r2SCAN (VASP, unrelaxed) gives the Se-doped a-Ti0.50Si0.50/Si contact (sample 14, dopant on Si site 1 in plane 2, with 4 Si neighbors) a segregation energy relative to the bulk of -1.34 eV and a shift in the Schottky barrier for electrons of -0.300 eV.

HSE06 + spin-orbit coupling gives phosphorus replacing silicon at site 1 (surrounded by 2 Ge and 2 Si) in atomic layer 2 of sample 15 of an amorphous Ti0.50(Si,Ge)0.50 contact on Si0.5Ge0.5 a segregation energy relative to the bulk of -1.14 eV and a shift in the Schottky barrier for electrons of -0.390 eV.